Simulation summary

1. SiO2/Si0.75Ge0.25(110) strained to Si, Si atom (bonded to 4 Si at 2.34 to 2.35 Å; 2.6 Å from the defect's centre; 6.5 Å into the Si0.75Ge0.25 from the interface) at interstitial H (charge -1; 8.5 Å into the Si0.75Ge0.25 from the interface) in a stack: r2SCAN ΔSCF on HSE06 geometries (remark: atoms' shifts narrowly missed their lab check; one small model of the interface; the frozen core made Si's shifts 12% too large in test molecules) E_B(Si 2p) − ⟨E_B⟩(Si 2p inside defect-free Si0.75Ge0.25) -0.58 eV
2. Cu2O(100) slab with 5.6 bridge-bonded OH per nm² (native Cu oxide model), reaction O-H* + Ru(tmm)(CO)3 → O-Ru(CO)3(tmm·H)* (Ru(tmm)(CO)3 = tricarbonyl(trimethylenemethane)ruthenium) at a full inhibitor layer of acetic acid (bound by AcOH + OH* → C2H3O2* + H2O; 5.6 per nm²), less one molecule per cell,, supercell area 1.43 nm², p_gas = 10 Pa: transition-state theory on optB88-vdW//r2SCAN+rVV10 (remark: not checked against measurements; other bonds change too; with estimated vibrations) log10(k/s⁻¹) from the adsorbed state at 250 °C -6.5
3. elementary step SiF(CH3)2* + * → Si(CH3)2* + F* on Ir(111): harmonic transition-state theory on RPBE//rev-vdW-DF2 200 °C forward rate constant, log10(k/s⁻¹) -1.9, 300 °C forward rate constant, log10(k/s⁻¹) 0.7, 400 °C forward rate constant, log10(k/s⁻¹) 2.6, log10 of the backward rate constant in site⁻¹ s⁻¹ at 300 °C and unit coverages 9.4
4. stepped Si(001)-(2×1) with rebonded SB steps, H-terminated except at the reaction site, reaction CH3* + H* → CH4(g) (recombinative desorption) at two neighbouring rebonded atoms at a step's foot (Ge-CH3 and Ge-H), lateral cell area of 4.73 nm²: RPBE//r2SCAN+rVV10 (remark: r2SCAN+rVV10 missed its lab check on barriers; a state with two lone dangling bonds may have a lower, spin-polarized form) ΔE‡ 2.27 eV, E_b,rev referenced to the adsorbed products 1.33 eV
5. amorphous InGaZnO4 (a-InGaZnO4), Zn atom (with a share of the trapped electrons; neighbours O at 2.02, 2.02 and 2.03 Å; nearest metal In at 2.50 Å; 5.41 Å from the defect) at an O vacancy holding one H (charge -1; as H on metal; the missing O was bonded to 1 In and 3 Zn; nearest metals Zn at 1.7 Å, Zn at 1.9 Å, Zn at 2.6 Å, In at 3.1 Å and Ga at 3.3 Å): LAK ΔSCF on r2SCAN geometries (remark: not checked against measurements; a learned potential made the glass; metals trap two of the electrons, and in HSE06 such forms are almost never as stable as charge +1; without the cell's charged background, about 0.2 eV higher per unit of positive charge) Zn 2p BE shift vs. mean Zn BE of the defect-free film 0.19 eV
6. Mo [Im-3m], freestanding 1.37-nm-thick (111)-oriented thin film, 15 ML thick: RPBE on rescaled r2SCAN geometries N(E_F) 0.806 states/(eV atom)
7. bare Si(100), with buckled dimers (p(2×2)), surface Si atom (bonded to 3 Si, and to Si of the adsorbate; 0.3 Å below the adsorbate-free surface's top heavy atom) beside reacted SiMeCl3 (split into CH3Cl2Si (on Si) and Cl (on Si)), coverage 0.85 per nm²: r2SCAN on r2SCAN+rVV10 geometries (remark: other products may be lower) Bader charge on Si in the ground state 0.22 e, QTAIM charge of Si in the presence of the core hole, including the hole's charge -1.47 e
8. electron-induced heterolytic cleavage B(SiH3)Cl2 → B(SiH3)Cl⁺ + Cl⁻ in the gas phase: PBE0-D3(BJ)//ωB97X-D3(BJ) (remark: not checked against measurements) thermochemical threshold at 0 K 8.48 eV
9. orthorhombic HfO2 (Pca21, No. 29) with 6.25% of its cations replaced by Al, one (001) cation plane being filled before the adjacent one is started, and 1.56% of its O sites left vacant to balance the charge, Hf30Al2O63 periodic cell, no epitaxial constraint, relaxed lattice: PBEsol (remark: not checked against measurements) a 5.217 Å, b-axis lattice constant 5.005 Å, c 5.033 Å
10. amorphous In-Zn mixed oxide with a molar In-to-Zn ratio of 1:5, O atom (neighbours Zn at 1.96 Å (which has 4 O), Zn at 2.04 Å (4 O), Zn at 2.06 Å (4 O), In at 2.11 Å (4 O); 3.11 Å from the defect) at an O vacancy (charge +1; the missing O was bonded to 2 In and 2 Zn; nearest metals Zn at 2.0 Å, In at 2.3 Å, Zn at 2.5 Å, In at 2.9 Å and Zn at 3.3 Å): LAK on r2SCAN geometries (remark: a learned potential made the glass; it may ionize in a larger cell; this form is never the stable one in HSE06) s-channel spin population in the atom's projector augmented-wave sphere 0.007 electrons, p-orbital spin population in the atom's PAW sphere 0.052 electrons
11. an N dangling bond (backed by three Ga) near the interface of SiO2 on the polar faces of GaN, 1.0 Å into the GaN from interface 2, the N face, (000-1), of GaN against SiO2, total charge 0, reaction: N• + H2 → N-H + H: HISS + transition-state theory with a kT/h prefactor (remark: one path at one site in one model; the reactants have a lower arrangement; not checked against measurements) decadic logarithm of the forward rate constant in 1/s, corrected for zero-point energy, at 125 °C 7.1, decadic logarithm of the forward rate constant in 1/s, corrected for zero-point energy, at 400 °C 9.7
12. gaseous SiF2(NEt2), name: (diethylamido)difluorosilicon: binary-encounter-Bethe (BEB) theory on Hartree-Fock orbitals with an ωB97M-V threshold (remark: not checked against measurements) Maxwellian-averaged ionization rate coefficient at an electron temperature of 2 eV 3.3e-16 m³/s, Maxwellian-averaged ionization rate coefficient at an electron temperature of 3 eV 2.4e-15 m³/s, Maxwellian-averaged ionization rate coefficient at an electron temperature of 5 eV 1.6e-14 m³/s, Maxwellian-averaged ionization rate coefficient at an electron temperature of 10 eV 9.5e-14 m³/s
13. gallium- and scandium-doped Pca2_1 ZrO2 with the two dopants on 6.25% and 6.25% of the cation sites respectively and 3.12% of the O sites vacant for charge compensation, fully relaxed Zr28Ga2Sc2O62 supercell, one special quasi-random structure: r2SCAN+rVV10 (remark: the polar phase is strongly distorted) average Born effective charge of Ga 3.50 e, average Born effective charge of Zr 5.30 e, average Born effective charge of Sc 3.96 e, average Born effective charge of O -2.64 e
14. amorphous SiO2 with 4.1 OH per 100 Å² of surface, reaction BuNH2 → C4H10N* + H* (by N-H scission, opening one of the surface's Si-O bonds; BuNH2 = butylamine), slab cell with a surface area of 1.45 nm²: optB88-vdW//r2SCAN+rVV10 (remark: r2SCAN+rVV10 missed its lab check on barriers; one patch of a glass that a learned potential made; the slab has a lower form) E_a from the adsorbed state 1.66 eV, ΔE‡ relative to the separated reactants 0.16 eV
15. product complex of the gas-phase silylation Ni(CH2CHCH2)Cp + Si2H6 → Ni(SiH3)Cp + SiH3CH2CHCH2, spin-zero state: PW6B95-D3(BJ)//ωB97X-D3(BJ) (remark: not checked against measurements) relative enthalpy at 298 K (vs. separated reactants) -57.1 kJ/mol
16. LaCu2 [P6/mmm]: r2SCAN + Boltzmann transport with electron-phonon scattering (remark: this method missed its lab check) electron-phonon resistivity at 295 K along [100] 16.4 μΩ cm, ρ_c(295 K), phonon-limited 27.7 μΩ cm, phonon-limited electrical resistivity at 295 K from the direction-averaged conductivity 19.0 μΩ cm, electron mean free path at 295 K, ρλ/ρ_ph 5.91 nm
17. AlN in the flat-layer P6_3/mmc-type hexagonal structure (planarity imposed), with Zn on 8.33% and Si on 8.33% of cation sites, lattice-matched in plane to wurtzite (0001), biaxially strained by +3%, one SQS supercell (Al40Zn4Si4N48): HSE06 on r2SCAN+rVV10 geometries (remark: not checked against measurements) energy of the highest occupied state measured from the wurtzite film's, with the anions as the common reference 0.61 eV, conduction-band edge referenced to that of the wurtzite film, with anion-site alignment 0.82 eV
18. the gas-phase dissociative electron attachment e⁻ + TaClBr → TaBr + Cl⁻: CCSD(T)//ωB97X-D3(BJ) (remark: not checked against measurements; includes a large, rough spin-orbit shift; a ground state's spin is unsure) thermochemical threshold at 0 K 1.53 eV
19. the aqueous cleavage of the Si-H bond of Si(OH)-H on an edge of a ten-atom cage cut from silicon and capped with H, as on a (100) face (a cluster model of silicon) by HF2⁻, 3 further explicit waters, etchant at 1 mol/L, associative path: ωB97M-V/SMD//B3LYP-D4 (remark: this method missed its lab check) relative Gibbs energy of the pre-reactive complex (25 °C, separated reactants as zero) 18.9 kJ/mol, ΔG‡(TS1) relative to separated reactants (Si–F formation + 2 H transfers, 25 °C) 50.2 kJ/mol, G_rel of the intermediate (adduct, 25 °C, separated reactants as reference) 34.9 kJ/mol, Gibbs energy ΔG of the second TS (silicon–hydrogen bond cleavage and 2 hydrogen transfers) relative to the separate reactants at 25 °C 75.6 kJ/mol, free energy of the product complex with respect to the isolated reactants at 25 °C -66.8 kJ/mol
20. 2,2,6,6-tetramethyl-3,5-heptanedione (enol) adsorbed on amorphous Si3N4 with 4.3 NH2 and 4.3 NH per nm², coverage 0.43 per nm², reacted: 1 of its O on 1 Si, 1 of its C on 1 N, inserted into a surface bond, and in the surface 1 Si-N bond opened: r2SCAN+rVV10 (remark: not checked against measurements; one small patch, and a learned potential made the glass; the surface is metastable, as it has a lower form; other products may be lower) reactive adsorption energy from the gas (negative if exothermic) -0.88 eV
21. wurtzite AlN doped with 16.7% In on the cation sites, (0001) film, +3% epitaxial strain, one Al40In8N48 SQS supercell: LDA (remark: not checked against measurements) a 3.248 Å, c 4.972 Å
22. gaseous SeHI⁻, doublet, anion of: hydridoiodoselenium: ωB97X-D3(BJ) harmonic vibrational wavenumber (mode 1 of 3, in increasing order) 129 cm-1, harmonic vibrational wavenumber (mode 2 of 3, in increasing order) 378 cm-1, harmonic vibrational wavenumber (mode 3 of 3, in increasing order) 2487 cm-1
23. NO(a) → N(a) + O(a) dissociation step on the Ru(0001) facet: harmonic transition-state theory on optB88-vdW//rev-vdW-DF2 (remark: the same calculation in rev-vdW-DF2 missed its lab check on barriers) 200 °C forward rate constant, log10(k/s⁻¹) 3.7, 300 °C forward rate constant, log10(k/s⁻¹) 5.3, 400 °C forward rate constant, log10(k/s⁻¹) 6.4, log10 of the backward rate constant in site⁻¹ s⁻¹ at 300 °C and unit coverages -14.8
24. the gas-phase reaction Si(CH3)3(NHSi(CH3)3) + Si(CH3)(OSiH3)3 → Si(CH3)4 + Si(CH3)3(NHSi(OSiH3)3), second reactant: a molecular model of a methyl; surface modeled: a low-k organosilicate: PBE0-D3(BJ)//ωB97X-D3(BJ) (remark: not checked against measurements) enthalpy of reaction at 298 K -12.1 kJ/mol